Simulation summary

Compound, Space group, System, Functional, Density of states within about 0.4 eV of the Fermi level [states/eV per atom]
ScYSe2, R-3m, "Te substitutional on Se, 1 out of 14", HSE06, 0.456